{"formula": "Y3GaSe2", "sg": "Immm", "case": "(010) surface, 11.5 Å film", "xc": "r2SCAN", "mean nearest-neighbor separation [Å]": 2.852, "slab thickness between the outermost nuclei [Å]": 9.054, "minimum distance between any two atoms [Å]": 2.766}